DFT results

[r2SCAN] MgRu4Si3 (Im-3m), (110) surface: surface energy = 2.00 J/m²
[r2SCAN] Mg₂Ca₆O (Fm3̄m, No. 225): phonon-limited resistivity at 300 K along the best direction in r2SCAN, with any correction for spin-orbit coupling = 34.81 μΩ cm
[r²SCAN+rVV10] K3SbSe3 (P213): lattice thermal conductivity in its best direction at 300 K by the Boltzmann equation in r2SCAN = 0.42 W/(m K)
[r²SCAN+rVV10] beta-NaFeO2-type SnMgN₂, (110) surface plane: surface energy = 1.94 J/m²
[perturbation theory (r²SCAN)] SnCaCl₄ (C2/m, No. 12): electronic permittivity, as AMSET was given it = 3.4
[r²SCAN+rVV10] VS₂Br₂ (P1̄, No. 2): volume = 23.3 Å³ per atom
[r2SCAN] CdTi₂C MAX phase, (0001) surface plane: surface energy = 1.60 J/m²
[PBEsol] SrCoSi (P4/nmm): resistivity at 300 K = 19.1 μΩ cm